DFT results

r²SCAN+rVV10 predicts that CuAl₂PN₄ in I-4, tetragonal has a volume of 9.9 Å³/atom.
r2SCAN gives Li₂CaLuMgAlN₄ in P2₁/c, monoclinic a ρ of 4.96 g/cm³, a signed distance to the hull of all other phases (positive above) of 37 meV/atom and an energy of cohesion of 4.63 eV atom⁻¹.
r²SCAN+rVV10 predicts that Pb2MoO4(SO4) in I-4 has a bulk modulus B of 86 GPa.
r2SCAN predicts that NaAg₃O₄ in Pm-3n, cubic has a ρ of 6.73 g/cm³, a signed distance to the hull of all other phases (positive above) of -29 meV/atom, an energy of cohesion of 3.15 eV atom⁻¹ and a density of states at the Fermi level of 0.37 per eV per atom.
r2SCAN predicts that La₂GeSe in I4₁/amd, tetragonal has a magnetization M of 0.00 μ_B/atom.
r2SCAN predicts that Ti₂OsO₆ in Pbcn, orthorhombic has a formation energy from the elements of -2.50 eV atom⁻¹.
r2SCAN predicts that MgTaON in P6₃mc, hexagonal has a formation energy from the elements of -1.95 eV atom⁻¹.
HSE06 predicts that Sr₇ZnMn₁₆F₄₈ in P3, trigonal (remark: the magnetic order is undecided) has a maximum local magnetic moment of 4.39 Bohr magnetons, a magnetisation μ0M of 0.75 T and an energy of the lowest non-ferromagnetic order relative to the ferromagnetic state of -3 meV per magnetic atom.
r2SCAN gives Sc₉Co₃Ga₄ in Pm-3m, cubic a maximum local magnetic moment of 1.76 Bohr magnetons, a magnetisation μ0M of 0.05 T, a magnitude of the spin polarization at the Fermi level of 60 % and an energy of the lowest non-ferromagnetic order relative to the ferromagnetic state of -26 meV per magnetic atom.
r2SCAN predicts that PbO₂ (plumbic oxide) in P-3m1, trigonal has a ρ of 8.73 g/cm³, a signed distance to the hull of all other phases (positive above) of 148 meV/atom and an energy of cohesion of 3.65 eV atom⁻¹. Measurements on PbO2 (P42/mnm) find a density of 9.4 g/cm³ (298 K). Measurements on PbO2 (rutile, P42/mnm) find a cohesive energy of 232.3 kcal/mol.
HSE06 predicts that BeB12N2 in R-3m has a hole Fermi surface complexity factor (HSE06) of 3.6, a minimum effective mass of holes over all directions at the HSE06 level of 0.43 m_0, a HSE06-calculated hole mass mh along the highest-mass direction of 0.60 m_0, a minimum same-k energy spacing between the topmost valence band and the next near the valence band maximum in HSE06 of 0.87 eV, an assured Nv*K* for holes (HSE06) of 1.1 and an assured DOS mass md* for holes from HSE06 of 0.57 m_0.
r2SCAN gives a neutral vacancy on the cadmium sublattice (V_{Cd}) in chalcopyrite cadmium germanium diarsenide (Cd-rich conditions) a formation enthalpy of 1.86 eV.
a learned potential, on a structure that the potential relaxed and DFT didn't predicts that YTe₃ (yttrium tritelluride) in P2₁, monoclinic has a volume after relaxation with a machine-learning interatomic potential instead of DFT of 33.42 Å³/atom, an energy of formation ΔEf from a machine-learned interatomic potential at the geometry optimized with that potential rather than DFT of -0.931 eV atom⁻¹ and a MLP-predicted formation energy with respect to competing phases for a structure relaxed by the MLP only, without DFT of 160 meV/atom.
HSE06 predicts that K₃TbBr₆ in P2₁/c, monoclinic (remark: 4f levels left out) has a calculated direct band gap of 5.85 eV.
HSE06 predicts that Ag₂ZnBe₃Al₂Te₈ in P1, triclinic has a hole Fermi surface complexity factor (HSE06) of 0.9, a minimum effective mass of holes over all directions at the HSE06 level of 0.35 m_0, a HSE06-calculated hole mass mh along the highest-mass direction of 1.06 m_0, a minimum same-k energy spacing between the topmost valence band and the next near the valence band maximum in HSE06 of 0.08 eV, an assured Nv*K* for holes (HSE06) of 0.9 and an assured DOS mass md* for holes from HSE06 of 0.47 m_0.
HSE06 predicts that CsGaSe2 in C2/c has a calculated direct band gap of 3.53 eV and a calculated Eg^SOC of 3.50 eV.